Simulation summary

Task: estimate the r2SCAN result for Ru4RhGa5 in P4/mmm (remark: metallic, and in good metals electrons carry most of the heat).
Answer: bulk over shear modulus 2.19, longitudinal sound speed 5.84 km/s, transverse sound speed 3.11 km/s, mean sound speed 3.47 km/s, Debye temperature 435 K and minimum lattice thermal conductivity 1.2 W/(m K)